First-principles data

- baddeleyite-type hafnium(IV) oxide, La–C complex (La(Hf)–C(O)), O site with Hf coordination number 4 and average bond distance 2.20 Å, supercell moment 0 μB for charge -1, 1 μB for charge -2, metastable atomic arrangement for charge -1: DD-r2SCAN (remark: a lower electronic state was found) mass-weighted displacement ΔQ between the charge states (-1/-2) 2.58 amu^½ Å, largest displacement of an atom between the charge states (-1/-2) 0.15 Å
- 2H-aluminium nitride, Zn–Be complex (Zn(Al)–Be(Al)), charge -1, spin 1/2, about Cs symmetry, nucleus: N with 4 Al at 1.88 to 1.90 Å, 2.92 Å from the atom with the most spin, mean of 2 alike: r2SCAN on HSE06 geometries (remark: in a test radical the isotropic part was over 25% off the all-electron value) isotropic ¹⁴N hyperfine coupling a 2.90 MHz, axial ¹⁴N hyperfine coupling b (A∥ = a + 2b) 1.88 MHz
- adsorbate-free c(4×4)β GaAs(001), reaction Sb(CH3)3(g) → Sb(CH3)2* + CH3* (dissociative adsorption) at the two atoms of one dimer (bare As and bare As), for the centre dimer of a block in a cell of 1.28 nm²: rev-vdW-DF2//r2SCAN+rVV10 (remark: r2SCAN+rVV10 missed its lab check on barriers; one fragment hasn't reached its own site; other bonds change too) reverse barrier 1.23 eV
- near-interface As vacancy in HfO2/GaAs(110), distance into GaAs from interface 1 of 7.1 Å, interface 1 being the upper (110) face of GaAs against HfO2, neighbours 4 Ga: HSE06 hybrid DFT (remark: one site in one model) net spin moment (charge state 0) 1 μB, shortest distance across the vacancy, Ga-Ga (charge state 0) 2.80 Å, largest Hirshfeld spin of one atom, on Ga (charge state 0) 0.34 μB
- Al (aluminium) [Fm-3m], random substitution of aluminum by silver, concentration of 5.8 per 100 host sites: LDA on PBEsol geometries density of states at the Fermi level 0.38 states/(eV atom)
- alpha-quartz silicon(IV) oxide, P substitutional on O (P(O)), charge +1, C1 symmetry, atom: the defect's P, with 2 Si as neighbours: RPBE at r2SCAN's lattice (remark: the ground state's spin is unsure) single-atom (Einstein) wavenumber (stiffest axis, with all other atoms held) 424 cm-1
- galena (PbS) [Fm-3m], interstitial B: DD-RSH-CAM + a hydrogenic model with r2SCAN's band mass (remark: a lower state may be missing; spin-orbit coupling matters here, and is left out; this method missed its lab check) transition level above valence band (+3/+2) 0.59 eV, transition level below conduction band (+3/+2) 0.00 eV, transition level above valence band (+2/+1) 0.59 eV, transition level below conduction band (+2/+1) 0.00 eV, transition level above valence band (+1/0) 0.59 eV, transition level below conduction band (+1/0) 0.00 eV
- diffusion of the pair of substitutional S and a vacancy on Ru sites along the coincidence interface of RuAl(110) with Ta-terminated WC-type TaN(0001), 6:10 supercell match, relative rotation 24.7°, with the strain (1.6% and -0.5%) applied to TaN: r2SCAN meta-GGA (remark: this method missed its lab check; an idealized interface) migration barrier (along [001]) 3.84 eV, migration barrier (along [1-10]) 3.84 eV
- β-gallium sesquioxide [C2/m], Fe–C complex (Fe(Ga)–C(O)), minimum-energy configuration at every charge state: HSE06 hybrid DFT (remark: not checked against measurements) relaxation volume (charge -1, Fermi level at the valence band top) 7.1 Å³, relaxation volume (charge -1, Fermi level at the conduction band bottom) -0.3 Å³
- gaseous MoI2, name: molybdenum diiodide: binary-encounter-Bethe (BEB) theory on G0W0 levels//ωB97X-D3(BJ) (remark: not checked against measurements) total electron-impact ionization cross section at 70 eV 17.0 Å², total electron-impact ionization cross section at 100 eV 15.6 Å², total electron-impact ionization cross section at 200 eV 11.5 Å², total electron-impact ionization cross section at 500 eV 6.42 Å², total electron-impact ionization cross section at 1000 eV 3.81 Å²
- bare InP(110), neutral Ga atom on In's site, 1.47 nm² surface cell: r2SCAN+rVV10 (remark: this method missed its lab check) segregation energy from the sixth atomic layer to the top atomic layer (negative if favourable) 0.03 eV, segregation energy from the sixth atomic layer to the second atomic layer (negative if favourable) -0.02 eV, segregation energy from the sixth atomic layer to the third atomic layer (negative if favourable) -0.01 eV, segregation energy from the sixth atomic layer to the fourth atomic layer (negative if favourable) -0.01 eV
- P vacancy near the HfO2/InP(001) (In-terminated) interface, 2.0 Å into the InP from interface 2, the lower cation-terminated (001) face of InP against HfO2, at a site bonded to 4 In: TASK (remark: one site in one model; shallow levels aren't counted; the defect moves or rebonds away from this site; includes a wider rearrangement of the stack) stable charge with the Fermi level at the VBM of InP 3 e, stable charge with the Fermi level at the CBM of InP -3 e